[DFT (r2SCAN)] GB diffusion of Fe in the Σ5 (310)[001] symmetric tilt GB of fcc Cu (remark: this method missed its lab check): activation energy Q for diffusion parallel to [001], incl. any defect formation = 1.02 eV, activation energy Q for diffusion parallel to [1-30], incl. any defect formation = 1.26 eV, activation energy in the easiest direction minus the bulk value = -0.92 eV, activation energy in the easiest direction minus the bulk value, plus the segregation energy = -1.19 eV